Calculated properties

Crystal; Space group; Theory; Result
MnFe5O8; C2/m, #12; r2SCAN+U; formation enthalpy -1.7 eV atom⁻¹
LaHBr; R-3m, #166; r2SCAN+rVV10; net spin moment 0.0 μ_B/atom
K2PdBrF3; Amm2, #38; DD-r2SCANH with spin-orbit coupling; minimum direct energy gap less the fundamental gap with the dielectric-dependent hybrid DD-r²SCANH 0.02 eV
SrPtAs; P6_3/mmc, #194; r2SCAN meta-GGA; net spin moment 0.0 μ_B/atom
Ca2CoRu3Si4; P-4m2, #115; r2SCAN meta-GGA; calculated VBM–CBM gap 0.0 eV
CaGa2Te4; P4/nbm, #125; r2SCAN+rVV10; "ρ_calc 5.29 g cm⁻³; energy relative to the most stable decomposition products 24 meV/atom; cohesive energy 3.41 eV atom⁻¹"
Na2PtBe; P63/mmc; r2SCAN+rVV10; volume 23 Å^3/atom
namansilite (NaMnSi2O6); -; r2SCAN+rVV10; incompressibility 131 GPa